According to r²SCAN+rVV10, CoNi4 (I4/mmm) has a total magnetic moment per atom of 0.95 μB/atom.
According to r²SCAN+SOC, Ag8La10PtZn (I4/mmm) has a density of states N(E) averaged over approximately EF ± 0.4 eV of 0.913 states/eV per atom.
At the DFT (LDA) level, Pb2OF2 (P42/nmc) (remark: doubtful: it includes the strain energy of another functional's geometry) shows a formation energy per atom of -1.96 eV atom⁻¹.
According to DFT-HSE06, Al4CeGa2Ir (P4/mmm) has a density of states N(E) averaged over approximately EF ± 0.2 eV of 0.352 states/eV per atom.